Computed values

Ti5Si3 (P6_3/mcm), fluorine trapped by the titanium vacancy, energetically most favorable Ti site, F adjacent to 5 Ti
functional: r²SCAN
shortest F-Ti distance: 2.20 Å
distance of F from the nearest ideal Ti site (an occupied one): 2.15 Å
distance of F from the nearest vacated Ti site: 2.4 Å

AlTi2C (P6_3/mmc), fluorine trapped by the carbon vacancy, F adjacent to 6 Ti
functional: r²SCAN
shortest F-Ti distance: 2.21 Å
distance of F from the nearest ideal C site (a vacated one): 0.00 Å